Calculations on a freestanding sheet of SnZrS<sub>3</sub>Se (space group Pmn2<sub>1</sub>) (3 layers) with HISS+SOC yield a theoretical electronic band gap of 1.00 eV.

With rVV10, we obtain for a neutral Te vacancy (site 3 of 5) in W3MoS3Te5 (space group P1) (24-atom cell, from the pure elements) a formation energy of 2.19 eV.

With r2SCAN, we obtain for Mg2Hf2CuAgZn2 (space group P-4m2) (remark: doubtful) a N(E) within ~0.4 eV of E<sub>F</sub> of 0.354 states/eV per atom.

With MACE-MPA-0 (machine-learned potential), we obtain for the Fe-Ni compound FeNi<sub>6</sub> (space group I4/mmm) a compression modulus of 204 GPa.

With WC, we obtain for the (100) face of Pd-In compound Pd<sub>2</sub>In (space group Pnma) (5.6 Å film) a work function Φ of 4.32 eV.

With r2SCAN, we obtain for Sr<sub>K</sub> in potassium yttrium ruthenium hydride KYRuH<sub>6</sub> (space group F-43m) (1 in 8) a ΔE<sub>sub</sub> of -1.08 eV.

With r2SCAN, we obtain for Mn<sub>Fe</sub> (14-fold site) in Fe-Ga-Al compound Fe<sub>3</sub>GaAl<sub>2</sub> (space group P4/mmm) (1 in 12) (remark: doubtful) a N(E) within ~0.4 eV of E<sub>F</sub> of 0.662 states/eV per atom, a net spin magnetisation per cell of 14.51 μ_B and a maximum spin magnetic moment on a single atom of 3.218 μ_B.

With AK13, we obtain for Sb substituting for Se in Cs2MnSe2 (space group Ibam) (1 in 12) (remark: not the ground state) a net spin magnetisation per cell of 29 μ_B and a maximum spin magnetic moment on a single atom of 4.475 μ_B.

With mBEEF, we obtain for Zn substituting for Cr in Ba2CrNbO6 (space group Fm-3m) (1 in 4) (remark: not the ground state) a net spin magnetisation per cell of 8 μ_B and a maximum spin magnetic moment on a single atom of 2.630 μ_B.

Calculations on the Cr-Rh compound Cr<sub>8</sub>Rh (space group I4/mmm) with PBEsol (remark: without LO-TO splitting) yield a top zone-centre optical mode of 373 cm-1.

Calculations on the (010) face of cesium lithium cadmium oxide CsLiCd<sub>3</sub>O<sub>4</sub> (space group Cm) (5.6 Å film) with TM (remark: doubtful: it includes the strain energy of another functional's geometry) yield a surface energy per unit area of 0.87 J m⁻².

Calculations on Se<sub>As</sub> in InB<sub>3</sub>P<sub>2</sub>As<sub>2</sub> (space group Amm2) (1 in 18) with PBEsol yield a N(E) within ~0.4 eV of E<sub>F</sub> of 0.130 states/eV per atom.

Calculations on the AlIn<sub>2</sub>NP<sub>2</sub>(010) surface (space group Imm2) (9.8 Å film) with PBEsol yield an ionization energy of 4.54 eV.

Calculations on the cesium barium cadmium sulfide Cs<sub>2</sub>BaCd<sub>2</sub>S<sub>4</sub> (space group C2/m) with PBEsol (remark: doubtful) yield a directionally averaged hole effective mass (harmonic mean) of 1.549 m_e.

Calculations on Ta<sub>4</sub>GeS<sub>7</sub> (space group R3m) (middle pair) with SevenNet-l3i5 (machine-learned potential) (remark: doubtful: it includes the strain energy of another functional's geometry) yield a pair binding energy (negative = bound) of 0.635 eV.

With HSE06, we obtain for the potassium cobalt chloride KCoCl<sub>3</sub> (space group P6<sub>3</sub>/mmc) (remark: doubtful: the run may have ended in a false, metastable or unconverged electronic or spin state) a formation enthalpy of -1.62 eV/atom.